DFT results

When tetragonal MoSW2 (P4/nmm) is calculated with HSE06, the computed band gap is 0.0 eV. We ran G0W0 with spin-orbit coupling on rhombohedral caesium hexafluorobismuthate (R-3) and found that its computed band gap is 7.5 eV.